First-principles data

Compound	Space group	Functional	Remark	Result
Al3Ga5Si4O20	P1	PBEsol	doubtful: the cell isn't fully relaxed	mean electron effective mass 0.39 electron masses
RuSi2	I4/mcm	HSE06	-	lowest optical phonon at the zone centre (negative if imaginary) 67.66 cm⁻¹